Calculated properties

aluminum tantalate in C2/m, no. 12 by HSE06 => calculated least direct gap 6.14 eV, density 6.42 g/cm³, energy above competing phases -28 meV/atom [experiment: AlTaO4 (alumotantite, Pbcn): density 7.47 g/cm³]
barium zinc orthosilicate in P6₃, no. 173 by r2SCANh => net magnetic moment 0.00 μB per atom
thorium silicate in I4₁/amd, no. 141, temperature: 1200 by PET-MAD corrected by r2SCAN => mean linear thermal expansion from 300 K to 1200 K in dynamics under a potential corrected by DFT 4.3 10⁻⁶/K, largest less least expansion among the cell's axes, from 300 K to 1200 K, in dynamics under a potential corrected by DFT 2.6 10⁻⁶/K, size of the mean linear thermal expansion from 300 to 1200 K 4.3 10⁻⁶/K
Cs2 O3 Pb2 in I2₁3, no. 199 by r2SCAN+rVV10 => formation energy -1.43 eV per atom
aluminum oxybromide in P2₁/c, no. 14 by r2SCAN+D4 => volume 21.2 Å³ per atom
Co2 K1 O4 Sc1 in P3̄m1, no. 164 by r2SCAN+rVV10 => formation energy -2.08 eV per atom
Ga1 Gd1 H1 in Cmcm, no. 63 by r2SCAN => largest atomic moment 6.92 μB, magnetisation 0.00 T, size of the spin polarisation at Fermi level 0.0 %, lead of parallel spins over the best other order -9 meV per magnetic atom
Hf1 Ni3 Sn2 in P3̄m1, no. 164 by PBE => volume 15.9 Å³ per atom